Computed values

According to DFT-PBEsol, a neutral N vacancy (next to 2 Mg and 4 Zr) in MgZr4N5 in I4/m (30-atom cell, from the pure elements) has an energy of formation of 3.8 eV.
According to DFT (r2SCAN), a neutral Sr-on-Ca antisite in SrCaGa4 in F-43m (48-atom cell, from the pure elements) has an energy of formation of 0.1 eV.
At the SOGGA11 level, a neutral In vacancy in Sc2InN3 in Pmmm (24-atom cell, from the pure elements) shows an energy of formation of 5.9 eV.
At the DFT-PBEsol level, a neutral Nb vacancy in ZrNbAl4 in F-43m (24-atom cell, from the pure elements) shows an energy of formation of 2.8 eV.